Computed values

According to r²SCAN, CoMnN2 (R3m) has a site-projected magnetic moment of Co of 1.97 μB and a site-projected magnetic moment of Mn of -2.06 μB.

At the r2SCAN+U level, Li3Mn3NiO8 (P-1) shows a site-projected magnetic moment of Ni of -1.66 μB.

According to r²SCAN, Cd3O4Yb (Cmmm) has a site-projected magnetic moment of Yb of 0.41 μB.

At the r2SCAN+rVV10 level, Br6NpTl (R-3) shows a site-projected magnetic moment of Np of 2.39 μB and a site-projected magnetic moment of Br of -0.08 μB.

According to r²SCAN, oP10-B4Fe has a site-projected magnetic moment of Fe of 0.13 μB.

According to r²SCAN, As4Ni3RuY2 (P-4m2) has a site-projected magnetic moment of Ru of 0.30 μB.

At the r²SCAN level, CoLaMg (P-1) shows a site-projected magnetic moment of La of -0.03 μB and a site-projected magnetic moment of Co of 1.10 μB.

According to r2SCAN+U, Sr2Mn2CmO7 (I4mm) has a local magnetic moment on Cm of -6.35 μB.

At the r2SCAN+rVV10 level, Br5KLiPu (C2/c) shows a site-projected magnetic moment of Pu of 4.80 μB.

According to r²SCAN, CaSr2 (I4/mmm) has a site-projected magnetic moment of Sr of 0.07 μB and a site-projected magnetic moment of Ca of 0.07 μB.

According to r²SCAN, GeRu2Zn (Fm-3m) has a site-projected magnetic moment of Ru of 0.19 μB.

At the r²SCAN level, AuCr4Se8 (F-43m) shows a site-projected magnetic moment of Au of -0.10 μB and a site-projected magnetic moment of Cr of 2.79 μB.

At the r²SCAN level, O6PdPuSr2 (R-3) shows a site-projected magnetic moment of Pd of 0.19 μB and a site-projected magnetic moment of Pu of 3.33 μB.

According to r²SCAN, Fe3Ni (I4/mmm) has a site-projected magnetic moment of Ni of 0.84 μB.

According to r²SCAN, K3S6TiU2 (C2/m) has a site-projected magnetic moment of U of 2.35 μB and a site-projected magnetic moment of Ti of 1.26 μB.

According to r²SCAN, FeMn6N2Sn (P4/mmm) has a site-projected magnetic moment of Fe of 3.03 μB and a site-projected magnetic moment of N of -0.05 μB.

At the r2SCAN+U+rVV10 level, I6MnV (C2/m) shows a site-projected magnetic moment of Mn of 4.42 μB and a site-projected magnetic moment of V of 2.01 μB.

According to r2SCAN+U, BaCuCr2O8 (P-1) has a site-projected magnetic moment of Cu of 0.73 μB.

At the r²SCAN level, LaNi10Sc (Pmmm) shows a site-projected magnetic moment of La of -0.08 μB and a site-projected magnetic moment of Sc of -0.11 μB.

At the r²SCAN level, CoFe2Pt5 (Pbam) shows a site-projected magnetic moment of Fe of 3.47 μB and a site-projected magnetic moment of Co of 2.14 μB.

At the r²SCAN level, AmCs4O4 (C2/m) shows a site-projected magnetic moment of Am of 4.62 μB.

According to r2SCAN+U+rVV10, AgBr6Cu2 (C2/c) has a site-projected magnetic moment of Ag of -0.05 μB and a site-projected magnetic moment of Cu of 0.25 μB.

According to r²SCAN, ScY (P-3m1) has a site-projected magnetic moment of Y of 0.36 μB and a site-projected magnetic moment of Sc of 0.44 μB.

At the r²SCAN level, Fe7PtN2 (Fm-3m) shows a site-projected magnetic moment of Pt of 0.37 μB and a site-projected magnetic moment of N of 0.06 μB.